First-principles data

DFT-r2SCAN predicts that BLiSe$_{4}$Si (space group I-4, no. 82) has a harmonic mean of the directional hole effective masses of 0.514 mₑ.